First-principles data

S2 Te1 in R-3m, #166, interstitial silver atom (Ag_i) by r2SCAN+rVV10, against HSE06's band edges -> depth ΔE of the deepest defect level from the closer of E_c and E_v 0.16 eV
Cd1 O4 Rb6 in P6_3mc, #186, nitrogen on the oxygen site (N_O) by r2SCAN+rVV10, against HSE06's band edges -> depth ΔE of the deepest defect level from the closer of E_c and E_v 0.84 eV, defect donor level below the conduction band edge 1.95 eV, dopant acceptor ionization energy E_A − E_V 2.40 eV
Cd4ZnTe5 in R3m, P on Te's site by r2SCAN+rVV10, against HSE06's band edges (remark: with a trapped carrier that spread in a larger cell) -> depth ΔE of the deepest defect level from the closer of E_c and E_v 0.21 eV, P acceptor level above the valence band maximum 0.21 eV
orthorhombic PbBr2, interstitial hydrogen atom (H_i) by r2SCAN+rVV10, against HSE06's band edges -> depth ΔE of the deepest defect level from the closer of E_c and E_v 1.61 eV, defect donor level below the conduction band edge 1.61 eV, acceptor ionisation energy (E_A − E_V) 2.45 eV, formation energy of H_i⁺ at the VBM -0.44 eV